PBEsol predicts that In substituting for Ag in Ag2HgSnSe4 (space group Pmn21) (1 in 8) (remark: doubtful) has a substitution energy of 0.07 eV.

r2SCAN+rVV10 gives a sheet of LuH2Br a VBM depth below vacuum of 4.92 eV.

PBEsol predicts that a neutral O interstitial in Hf2Ti4In3 (space group C2/m) (27-atom cell, from the pure elements) has a defect formation enthalpy ΔHf of -4.63 eV.

r2SCAN predicts that CoNi₂(0 0 1) surface (space group Immm) (slab thickness = 11.0 Å) has a work function φ of 4.56 eV.

LDA gives Pd₂AuSn₄ (space group C2/m) a D(E) averaged from about 0.4 eV below to about 0.4 eV above EF of 0.366 states/eV per atom.

HISS predicts that Sr₂UNiO₆ (space group Fm3̄m) (remark: doubtful) has a largest normal-mode wavenumber at the simulation cell's Brillouin-zone center of 851.5 1/cm, a Poisson's ratio νH in the Hill approximation of 0.320, a polycrystalline P-wave velocity of 5.590 km s⁻¹, a transverse elastic wave velocity in the polycrystal of 2.878 km s⁻¹ and a Debye temperature ΘD from the average sound velocity of 402.9 K.

rVV10 predicts that HfNb₂AlC₂ (space group P6₃/mmc) (remark: doubtful: it includes the strain energy of another functional's geometry) has a formation energy from the elements of -0.67 eV/atom.

r2SCAN gives La4InGa2 (space group R-3m) an a-axis lattice constant of 5.334 Å and a unit-cell edge length c of 25.98 Å.

HSE06 predicts that LiCa4B3N6 (space group Im-3m) has a calculated width of the largest electronic gap close to EF of 3.343 eV and a calculated gap between the highest occupied and lowest unoccupied levels of 3.343 eV.

optB86b-vdW gives CaBiO₂I(1 0 0) surface (space group I4mm) (slab thickness = 4.0 Å) (remark: doubtful: it includes the strain energy of another functional's geometry) a γ_surf of 0.62 J/m2.

HISS gives a (110) film of Ag3CuAl2 (about 9 Å thick (on the ordered crystal's own axes), with Au for the outermost Ag) (remark: doubtful) a D(E) averaged from about 0.2 eV below to about 0.2 eV above EF of 0.222 states/eV per atom.

r2SCAN+rVV10 predicts that a zinc substitutional on copper in CuH₆N₂Br (space group C2/c) (1 of 4 replaced) has a calculated width of the largest electronic gap close to EF of 1.899 eV and a calculated gap between the highest occupied and lowest unoccupied levels of 0.000 eV.

r2SCAN gives PdNiF₆(112̄0) surface (space group R3̄) (slab thickness = 12.3 Å) a VBM depth below vacuum of 8.57 eV.

HSE06 gives a film, in (101̄0) orientation, of VNi₃ (approximately 8 Å thick, with Cu on the outermost Ni sites) a D(E) averaged from about 0.2 eV below to about 0.2 eV above EF of 0.434 states/eV per atom.

vdW-DF2 predicts that Y₅CuIn₄(1 1 0) surface (space group P4/mmm) (slab thickness = 4.9 Å) has a D(E) averaged from about 0.2 eV below to about 0.2 eV above EF of 1.021 states/eV per atom.

LDA predicts that In substituting for Sn in Sr2SnI6 (space group R-3m) (1 in 4) (remark: doubtful: it includes the strain energy of another functional's geometry) has a substitution energy of 0.45 eV.

r2SCAN predicts that La₂GaTe (space group R3̄m) has an a-axis lattice constant of 4.379 Å, a unit-cell edge length c of 23.85 Å, a ρ_calc of 5.975 g/cm^3, a mean nearest-neighbour distance of 3.189 Å and a min. internuclear distance of 3.161 Å.

DD-PBE0 gives a neutral missing fluorine atom in K₂PdF₄ (space group P4/mmm) (28-atom supercell) (remark: doubtful) a calculated width of the largest electronic gap close to EF of 6.017 eV.

MACE-MPA-0 (machine-learned potential) gives TaMo₅Ir₆ (space group Pmm2) a B0 of 315 GPa.

optB86b-vdW predicts that a (110) film of Co2GaAl (about 8 Å thick, with Hf for the outermost Al) has a D(E) averaged from about 0.2 eV below to about 0.2 eV above EF of 0.556 states/eV per atom.

HSE06 predicts that Cu₂GeSe₃(1 0 0) surface (space group Cmc2₁) (slab thickness = 11.7 Å) has a VBM depth below vacuum of 5.38 eV.

r2SCAN gives a neutral missing tellurium atom (next to 3 Ta) in ZrTaS₂Te₂ (space group P3m1) (pure-element reservoirs, 24-atom supercell) (remark: doubtful: it includes the strain energy of another functional's geometry) a defect formation enthalpy ΔHf of 1.38 eV.

LDA predicts that neutral interstitial gallium in La₈Ga₂Si (space group P1̄) (pure-element reservoirs, 33-atom supercell) (remark: doubtful: it includes the strain energy of another functional's geometry) has a defect formation enthalpy ΔHf of -1.28 eV.

r2SCAN predicts that a neutral Na vacancy (site 2 of 2) in Na2LaTlI6 (space group R3) (30-atom cell) has a mean outward displacement of first-shell atoms from the defect site of 0.026 Å and a largest displacement magnitude among host-lattice atoms of 0.261 Å.

PET-OMat-S (machine-learned potential) gives MgHfNiZn (space group F-43m) a B0 of 105 GPa.

PET-MAD-S 1.6 (machine-learned potential) predicts that Pb₂CdSeTe₂(0 1 0) surface (space group Imm2) (slab thickness = 12.4 Å) has a γ_surf of 0.14 J/m2.

r2SCAN gives NbSnS₃Se (space group Ima2) a formation energy from the elements of -0.76 eV/atom.

PBEsol gives CoNi₂Zn(1 0 0) surface (space group I4/mmm) (slab thickness = 3.5 Å) a γ_surf of 2.19 J/m2.

PBEsol predicts that the (001) surface of Pt4In (space group Imma) (6.9 Å film) has a γ_surf of 1.88 J/m2.

HISS gives HfTi₆Sn₄(101̄1) surface (space group R3̄m) (slab thickness = 9.5 Å) a work function φ of 3.85 eV.

HSE12s gives neutral antisite platinum on the silver sublattice (site 3 of 7) in Pt₅Ag₇ (space group Pm) (36-atom supercell) a D(E) averaged from about 0.4 eV below to about 0.4 eV above EF of 0.345 states/eV per atom.

r2SCAN predicts that LaAu₃As₂(0 1 0) surface (space group P1̄) (slab thickness = 14.1 Å) (remark: doubtful: it includes the strain energy of another functional's geometry) has a γ_surf of 0.44 J/m2.